Calculated properties

HSE06 gives KCuO (potassium copper oxide) (space group No. 63) a theoretical band gap of 2.5 eV.